Mo3W5 (P4/mmm), neutral vacancy on the molybdenum sublattice (site 2 of 2), 32-atom cell | PBEsol | density of states within about 0.4 eV of the Fermi level: 0.590 states/eV per atom
C2SiV (P3m1), phosphorus substitutional on silicon (site 2 of 3), 1 in 12 | PBEsol | density of states within about 0.4 eV of the Fermi level: 0.374 states/eV per atom
Au3Mn2Pd (Cmmm), neutral vacancy on the manganese sublattice, 36-atom cell | r2SCAN+rVV10 | density of states within about 0.4 eV of the Fermi level: 0.358 states/eV per atom | spin polarisation near the Fermi level: -1.34 % | net spin moment of the cell: 4.564 μB | largest spin moment on one atom: 4.413 μB
AuCu2Mg (P4/mmm), neutral antisite magnesium on the gold sublattice, 32-atom cell | PBEsol | density of states within about 0.4 eV of the Fermi level: 0.308 states/eV per atom